Calculated properties

| formula | space group | system | method | remark | result |
|---|---|---|---|---|---|
| polar orthorhombic (Pca21) HfO2 | - | (011) film at -1% biaxial strain, uniform polarization reversal through the tetragonal structure | LDA | the same calculation in r2SCAN+rVV10 missed its lab check; real films switch at far lower fields | intrinsic coercive field for forward switching, from the steepest slope of the energy path 18.9 MV/cm; backward intrinsic coercive field (maximum-slope estimate from the switching path) 18.8 MV/cm |
| beta-Si3N4 | P63/m | Ge on Si's site next to a vacancy of N, on the N site with 3 Si neighbours at a mean 1.74 Å, net spin 1 μB at charge -2 and 0 μB at charge -3, in a metastable form at charge -2 | HSE06 | it has rearranged away from the named sites | generalised configuration coordinate offset ΔQ between the -2 and -3 charge states 2.59 amu^½ Å; maximum ionic displacement between the -2 and -3 charge states 0.26 angstrom |
| SrF2(111) | - | ligand transfer F* + Si(CH3)4 → CH3* + SiF(CH3)3, which hands CH3 to a top Sr atom (originally bonded to 7 F), 1.29 nm² cell | ωB97M-V//r2SCAN+rVV10 | r2SCAN+rVV10 missed its lab check on barriers | energy barrier from the adsorbed state 2.53 eV; transition-state energy relative to the separated reactants 2.16 eV; barrier for the reverse step, starting from the adsorbed products 1.21 eV; E$_{a}$,overall (largest rise from any state to a later one, incl. desorption) 2.53 eV |
| tricarbonyl(2,3-dimethylbutadiene)ruthenium adsorbed on bare θ-TaN(0001), ending in Ta | - | 1.12 intact molecules per nm² | r2SCAN+rVV10 | this method missed its lab check; the surface is metastable, as it has a lower form | adsorption energy (negative if bound) -8.23 eV |
| slab model of the antipolar orthorhombic Pbca ZrO$_{2}$ (100) surface (free-standing, 6 cation layers) | - | indexed with a = 10.1 Å, b = 5.3 Å, c = 5.1 Å, 2 × (O → 2 F) per 27 Å² surface cell on each side | r2SCAN+rVV10 | not checked against measurements | bond length averaged over cation layer 1 as counted from each of the two surfaces 2.112 angstrom; bond length averaged over cation layer 2 as counted from each of the two surfaces 2.145 angstrom; bond length averaged over cation layer 3 as counted from each of the two surfaces 2.148 angstrom |
| amorphous SiO2 | - | one CH4 molecule, at one cell's bottleneck, in a ring of 7 Si and 7 O atoms, centred 2.26 Å from the nearest atom of the undisturbed glass, closest contact H to O 2.13 Å | rev-vdW-DF2 on r2SCAN+rVV10 geometries | not checked against measurements; a learned potential made the glass | energy barrier for permeation from the gas phase to the highest saddle point on the most favourable path through the glass 1.53 eV; migration barrier from the lowest-energy site to the highest saddle point on the most favorable path through the glass 1.73 eV |
| amorphous InGaZnO4 of low density (4.75 g/cm³) | - | O atom (bonded to 2 Ga and 1 Zn at 1.86 to 1.97 Å), defect-free, quenched sample 1 | HSE06 on r2SCAN geometries | such values missed their lab check; a learned potential made the glass | ¹⁷O quadrupolar coupling constant C_Q 5.20 MHz |
| aqueous cleavage of the Si-O bond of Si(OH)-O at a corner of the prism Si6O9, on the edge between its two triangles, whose other corners bear H (a cluster model of SiO2) by HF with H3O⁺ | - | 3 further explicit waters, etchant at 1 mol/L, its parts already together, a second alternative to the lowest path found, associative path | ωB97M-V/SMD//B3LYP-D4 | this method missed its lab check | maximum Gibbs energy rise from the reactants or any minimum to a later transition state at 25 °C 73.2 kJ/mol |
| aqueous SiH$_{2}$F-GeH$_{3}$ + HF$_{2}$⁻ reaction (Si–Ge cleavage, SiGe cluster model) | - | 3 additional explicit H₂O, etchant at 1 mol L⁻¹, associative reaction path | DLPNO-CCSD(T)/CBS//B3LYP-D4 plus ωB97M-V/SMD solvation | this method missed its lab check; ωB97M-V's barriers for Ge and SiGe are far above those from measured etch rates | maximum Gibbs energy rise from the reactants or any minimum to a later transition state at 25 °C 48.3 kJ/mol; log10 of the per-bond transition state theory rate in s⁻¹ at 25 °C in 1 M etchant 4.3 |
| pristine Ru(0001) | - | surface Ru atom (bonded to 9 Ru, and to O of the adsorbate; 0.1 Å above the adsorbate-free surface's top heavy atom) beside the adsorbed product of the step MoOCl4 → MoOCl3* + Cl*, areal coverage of 0.99 per square nanometer | PBEsol ΔSCF on r2SCAN+rVV10 geometries | its lab check passed, but had no case like this; the product may have lower forms | E$_{B}$(Ru 3d5/2) (E$_{F}$ = 0, calibrated to one experimental line) 279.95 eV; Ru 3d5/2 chemical shift referenced to the substrate's own Ru 3d5/2 line -0.05 eV |
| [Cr(H$_{2}$PO$_{4}$)(H$_{2}$O)$_{5}$]²⁺ in aqueous solution | - | octahedral, quartet, ligand bound by 1 phosphoryl O, protonated at phosphoryl O ×2; ligand, in any protonation state: phosphate | ωB97M-V/SMD//B3LYP-D4 with no outer waters | - | highest occupied MO energy -11.190 eV; energy of the lowest unoccupied molecular orbital (which may be diffuse) -0.271 eV; solvation free energy (continuum model) -961.0 kJ/mol; magnitude of the dipole moment with the center of mass as origin 16.79 D |
| otherwise H-covered Si(110) | - | reaction CH3* + H* → CH4(g) (recombinative desorption) at two top atoms that surface each other across a trough (Si-CH3 and Si-H), 1.25 nm² cell | transition-state theory on HSE06-D3(BJ)//r2SCAN+rVV10 | r2SCAN+rVV10 missed its lab check on barriers | log10 of the rate constant in s⁻¹ from the start of the path at 400 °C -8.4; log10 of the rate constant in s⁻¹ from the start of the path at 600 °C -3.4; log10 of the rate constant in s⁻¹ from the start of the path at 800 °C -0.2; log10 of the rate constant in s⁻¹ from the start of the path at 1000 °C 1.9 |
| Sn segregated to the coincidence interface between Cu(111) and Al-terminated wurtzite AlN(0001) | - | Γ = 1/0.72 atoms/nm², 13:9 interface supercell, twisted by 13.9°, AlN lattice strained -2.2% and -2.2% | PBEsol | the same calculation in r2SCAN missed its lab check; an idealized interface, with no sites tried inside the AlN; the conductor would break within itself first; includes a transfer of charge that parted faces wouldn't have | change in Griffith work of interfacial separation per solute atom (Rice-Wang, negative if embrittling), solute on the AlN fracture surface -1.22 eV |
| non-crystalline In–Ga–Zn oxide with [In]:[Ga]:[Zn] = 1:1:4 | - | O atom (bonded to 1 Ga and 3 Zn; 3.63 Å from the defect) at an O vacancy holding two H (charge 0; as two H on metals; the missing O was bonded to 2 Ga and 1 Zn; nearest metals Zn at 1.9 Å, Ga at 1.9 Å, Ga at 2.1 Å, Ga at 3.0 Å and Ga at 3.1 Å) | HSE06 on r2SCAN geometries | such values missed their lab check; a learned potential made the glass; includes a lasting rearrangement of the glass | ¹⁷O quadrupolar coupling constant C_Q 3.10 MHz |
| 3C-silicon carbide | - | $\mathrm{Mo_{Si}}$, charge state +2, free-carrier scattering neglected | HSE06 (partly with r2SCAN force constants) + T-matrix and Boltzmann transport | the same calculation in r2SCAN missed its lab check on dopants that give free carriers; the defect's scattering is probably a little low; may not be converged in the phonon mesh; rough, as it's largely extrapolated to long waves; from a small supercell, whose images affect the defect strongly | 300 K lattice thermal conductivity at a defect density of 1E21 cm-3 74.6 W m⁻¹ K⁻¹ |
| wurtzite zinc oxide | - | $\mathrm{Al_{Zn}}$-$\mathrm{Na_{Zn}}$ complex, charge 0, atom: Na with 4 O at 2.16 to 2.23 Å, part of the defect | HSE06 ΔSCF on r2SCAN geometries | such values missed their lab check, which had only other elements | Na 1s core-level shift with respect to Na_Zn in the -1 charge state 0.59 eV |
| symmetric tilt grain boundary (203)[010] of C11b-type WSi$_{2}$ | - | - | PBEsol + spin-orbit coupling + Landauer transport | the same calculation in r2SCAN missed its lab check on pure metals' clean boundaries; a lower structure may exist; sensitive to the cell, as the crystal has few channels | ASR (area-specific resistance) 10.1 fΩ m²; mean reflection coefficient for electrons 61.5 %; Landauer–Büttiker conductance per unit area 0.06084 ×10¹⁵ S/m² |
| non-crystalline In–Ga–Zn oxide with [In]:[Ga]:[Zn] = 5:1:3 | - | Ga atom (bonded to 5 O; to 4 O without the defect; 3.51 Å from the defect) at interstitial H (charge -1; as a hydroxyl; nearest metals In at 2.5 Å, In at 2.6 Å, In at 2.6 Å, In at 2.7 Å and Zn at 3.4 Å) | r2SCAN | not checked against measurements; a learned potential made the glass; it may ionize in a larger cell; metals trap two of the electrons, and in HSE06 such forms are almost never as stable as charge +1; includes a lasting rearrangement of the glass; without the cell's charged background, about 0.2 eV higher per unit of positive charge; with the core hole its sign may differ | initial-state contribution to the Ga 1s binding energy shift from the average over Ga atoms in the defect-free film -0.25 eV; defect-induced initial-state shift in the Ga 1s binding energy of the same atom -0.07 eV |
| solid Rh(C8H12)(C9H7) (C8H12 has SMILES CC1=C(C)C(C)=C1C, C9H7 has SMILES c1cc[c-]2cccc2c1) | - | molecular crystal, space group P21, 2 formula units per primitive cell, hypothetical packing copied from the Co analogue | r2SCAN+rVV10//rev-vdW-DF2 | the same calculation in rev-vdW-DF2 missed its lab check on differences between like compounds | static sublimation energy without vibrational contributions 106.8 kJ/mol; solid-to-gas enthalpy change at 298 K 101.4 kJ/mol |
| the gas-phase dissociative electron attachment e⁻ + GeCl3(StBu) → GeCl2(StBu)⁻ + Cl | - | - | r2SCAN-D4//ωB97X-D3(BJ) | not checked against measurements | thermodynamic threshold (T = 0 K) 0.52 eV |
| TiP-type zirconium monophosphide | - | after r2SCAN structural relaxation | LAK | - | G/A (ballistic) across (0001) 0.230 ×10¹⁵ S/m²; G/A (ballistic) across (10$\bar{1}$0) 0.330 ×10¹⁵ S/m²; G/A (ballistic) across (11$\bar{2}$0) 0.338 ×10¹⁵ S/m²; G/A (ballistic) across (10$\bar{1}$1) 0.325 ×10¹⁵ S/m² |
| gaseous SiCl(OMe) | - | name: chloro(methoxo)silicon | ωB97X-D3(BJ) | - | ZPE 1.207 eV; lowest harmonic vibrational frequency 57 1/cm; highest harmonic frequency 3159 1/cm |
| the Σ99 (7 7 10)[1-10] symmetric tilt grain boundary in bcc W | - | - | PBEsol + spin-orbit coupling + Landauer transport | the same calculation in r2SCAN missed its lab check | ASR (area-specific resistance) 1.37 fΩ m²; mean reflection coefficient for electrons 52.0 %; Landauer–Büttiker conductance per unit area 0.3785 ×10¹⁵ S/m² |
| O$_{3}$ adsorbed on clean Ge(100)-(2×2), primitive cell, buckled dimers | - | coverage 0.78 per nm², reacted: split into O (on Ge) and O2 (on Ge), 1 O-O bond opened | r2SCAN+rVV10 | this method missed its lab check; other products may be lower | energy change on reactive adsorption of the gas-phase molecule (negative if exothermic) -6.45 eV |
| aluminum antimonide (AlSb) | F$\bar{4}$3m | antiphase boundary with (110) as its boundary plane, after a lateral shift from the ideal structure, 2% in-plane biaxial compressive strain | r2SCAN | - | normal displacement across the fault (positive for expansion) 0.064 angstrom |
| SiH$_{3}$I(ads) on NiSi$_{2}$(111) with Si termination | - | - | rev-vdW-DF2 | - | r(Si–H) within the adsorbate 1.49 angstrom; r(Si–I) within the adsorbate 2.47 angstrom |
| wurtzite AlN with Ca on 4.17% of the cation sites and Si on 4.17% of the cation sites | - | stress-free, one quasi-random Al44Ca2Si2N48 cell | LDA | the same calculation in r2SCAN+rVV10 missed its lab check | k_t² 8.0 % |
| vapor-phase oxidative addition (OA) step RhCl(CO) + NH$_{3}$ → RhH(NH$_{2}$)Cl(CO) | - | - | ωB97M-V//ωB97X-D3(BJ) | this method missed its lab check on activation energies | H(TS) − H(separated reactants) at 298 K on the triplet (S = 1) surface 122.3 kJ/mol |
| amorphous Al$_{2}$O$_{3}$ with 7.2 OH groups/nm² | - | B atom (bonded to 3 H, and to O of the surface) of intact adsorbed BH3, areal coverage of 0.90 per square nanometer | HSE06 ΔSCF on r2SCAN+rVV10 geometries | not checked against measurements; one small patch, and a learned potential made the glass; the surface is metastable, as it has a lower form; a bond of the surface opens | B 1s core-level shift with respect to B bound to 3 H atoms in gaseous BH$_{3}$ -3.97 eV |
| the gas-phase dissociative electron attachment e⁻ + AlCl2(NSi2H6) → AlCl2 + NSi2H6⁻ | - | - | B2GP-PLYP-D3(BJ)//ωB97X-D3(BJ) | not checked against measurements | thermodynamic threshold (T = 0 K) 1.93 eV |
| H interstitial near the interface of SiO$_{2}$ and Si$_{0.5}$Ge$_{0.5}$(001) strained to Si | - | z = 8.4 Å into Si$_{0.5}$Ge$_{0.5}$ from interface 1, at charge +1 1 Ge and 1 Si neighbours, at charge -1 1 Si neighbours | r2SCAN | one site in one model; shallow levels aren't counted | equilibrium charge state with E$_{F}$ = E$_{VBM}$ of Si$_{0.5}$Ge$_{0.5}$ 1 e; stable defect charge state at E$_{F}$ = E$_{C}$ of Si$_{0.5}$Ge$_{0.5}$ -1 e |
| In-Ga-O in the amorphous phase (In:Ga at. ratio 1:1) | - | Ga atom (bonded to 4 O; 3.02 Å from the defect) at interstitial H (charge -1; as H on metal; nearest metals Ga at 1.6 Å, In at 1.9 Å, Ga at 2.7 Å, In at 2.9 Å and Ga at 3.0 Å) | LAK on r2SCAN geometries | such values missed their lab check; a learned potential made the glass; usually not the lowest form at this charge | C_Q(⁷¹Ga) -20.9 MHz |